Calculated properties

Q: What does HSE06 hybrid DFT give for Bi12RuO20 [I23]?
A: The calculated band gap Eg is 2.08 eV.

Task: estimate the HSE06 hybrid DFT result for RhRuAs2 [Pmc2_1].
Answer: calculated band gap Eg 0.00 eV

Q: What does GW (G₀W₀@r²SCAN) give for K28H26O [R3m]?
A: The calculated band gap Eg is 5.06 eV.

Task: estimate the HSE06+D3 result for B3As2P [Imm2].
Answer: calculated band gap Eg 1.75 eV

Q: What does HSE06 hybrid DFT give for TiInTl3GeO10 [Pm]?
A: The calculated band gap Eg is 1.87 eV.

Q: What does HSE06 with spin-orbit coupling give for SnSrTe2 [R-3m]?
A: The calculated band gap Eg is 1.48 eV.

Task: estimate the DD-r²SCANH with spin-orbit coupling result for Tl2TeO3 (thallium tellurite) [Pban].
Answer: calculated band gap Eg 3.51 eV

Q: What does HSE06 hybrid DFT give for TaCu2RbTe4 [Ama2]?
A: The calculated band gap Eg is 1.78 eV.